Within DFT-r2SCAN, YPt4Al4 in P4/nmm is found to have a density of 10.86 g/cm³, a cohesive energy of 5.70 eV/atom and a states at Fermi level of 0.488 per eV per atom. Within DFT-PBE, Ag2Te in Pn-3m is found to have a density of 5.03 g/cm³, an energy above competing phases of 116 meV/atom and a cohesive energy of 2.43 eV/atom. In experiments on Ag2Te (P21/c), the cohesive energy is 2.82 eV per atom (heats of formation). In experiments on Ag2Te (hessite, P21/c), the density is 8.405 g/cm³ (X-ray density). Within DFT-PBE, Na2MgGe in Cmcm is found to have a density of 2.22 g/cm³, an energy above competing phases of 74 meV/atom, a cohesive energy of 1.93 eV/atom and a states at Fermi level of 0.06 per eV per atom. Within DFT-r2SCAN, CaAg2O4 in I4_1/a is found to have a density of 5.99 g/cm³, an energy above competing phases of -61 meV/atom and a cohesive energy of 3.85 eV/atom. Within DFT-r2SCAN, BaMg2FeH8 in P-3m1 is found to have a density of 3.37 g/cm³, an energy above competing phases of -28 meV/atom and a cohesive energy of 2.84 eV/atom. Within r2SCAN+rVV10, Li7N2Br in R3m is found to have a density of 2.19 g/cm³ and a cohesive energy of 2.91 eV/atom. Mn5O6 in C2/m was studied in r2SCAN+U, where its density equals 4.91 g/cm³ and its energy above competing phases equals 40 meV/atom. Within DFT-r2SCAN, pyrochlore Hg2Sb2O7 is found to have a density of 8.94 g/cm³, an energy above competing phases of -58 meV/atom and a cohesive energy of 3.53 eV/atom. CuO in Cccm was studied in DFT-PBEsol, where its density equals 6.83 g/cm³ and its states at Fermi level equals 0.51 per eV per atom. Measurements on CuO (tenorite, C2/c) find a density of 6.4 g/cm³. BaAgNpN3 in Cmcm was studied in DFT-r2SCAN, where its density equals 8.29 g/cm³ and its cohesive energy equals 4.68 eV/atom. Rb3P in P6_3/mmc was studied in DFT-PBE, where its density equals 2.83 g/cm³, its cohesive energy equals 1.60 eV/atom and its states at Fermi level equals 0.05 per eV per atom. GeNb2Te4 in P21/c was studied in r2SCAN+rVV10, where its density equals 6.86 g/cm³, its energy above competing phases equals -24 meV/atom and its cohesive energy equals 4.49 eV/atom. Within DFT-r2SCAN, Rb2B11C in P4mm is found to have a density of 3.34 g/cm³, a cohesive energy of 5.58 eV/atom and a states at Fermi level of 0.14 per eV per atom. KFeO2 in I-42d was studied in r2SCAN+U, where its density equals 3.35 g/cm³. Within r2SCAN+U, NaMnCl3 in P6_322 is found to have a density of 2.80 g/cm³ and an energy above competing phases of 72 meV/atom. Experimentally, NaMnCl3 (ilmenite type, R-3) has a density of 2.62 g/cm³ (293 K, immersion in toluene). Fe2O3 in C2/m was studied in DFT-r2SCAN, where its density equals 4.86 g/cm³, its energy above competing phases equals 184 meV/atom and its cohesive energy equals 5.07 eV/atom. Measurements on Fe2O3 (R-3c) find a cohesive energy of 2404.3 kJ/mol (298 K). Measurements on Fe2O3 (α, R-3c) find a density of 5.24 g/cm³ (mineral).